{"formula": "tetragonal copper zinc germanium sulfide (110) with a trigonal platinum diselenide (0001) overlayer", "xc": "r²SCAN+rVV10", "shortest distance across [Å]": 2.35, "interface dipole [eV]": -0.30}
{"formula": "cubic gallium antimonide (110) with a cubic PtAl(110) overlayer", "xc": "r²SCAN+rVV10", "shortest distance across [Å]": 2.46, "interface dipole [eV]": 0.56}
{"formula": "P63/mmc Tl(0001) on R-3 ScCl3(0001)", "xc": "r²SCAN+rVV10", "shortest distance across [Å]": 3.71, "interface dipole [eV]": -0.85}
{"formula": "orthorhombic indium phosphate (112) with a tetragonal Ba2Nb5O9(001) overlayer", "xc": "r²SCAN+rVV10", "shortest distance across [Å]": 2.60, "interface dipole [eV]": -3.06}
{"formula": "monoclinic yttrium disilicate (110) with an orthorhombic hafnium monosilicide (210) overlayer", "xc": "r²SCAN+rVV10", "shortest distance across [Å]": 2.19, "interface dipole [eV]": 0.89}
{"formula": "R-3m Y2C(0001) on P42/nmc HfO2(101)", "xc": "r²SCAN+rVV10", "shortest distance across [Å]": 2.37, "interface dipole [eV]": 1.64}
{"formula": "tetragonal Ba2OTe(001) with a cubic Laves phase PrPt2(100) overlayer", "xc": "r²SCAN+rVV10", "shortest distance across [Å]": 3.01, "interface dipole [eV]": 0.76}
{"formula": "tetragonal barium titanate (100) with a trigonal zirconium ditelluride (0001) overlayer", "xc": "r²SCAN+rVV10", "shortest distance across [Å]": 3.46, "interface dipole [eV]": 1.80}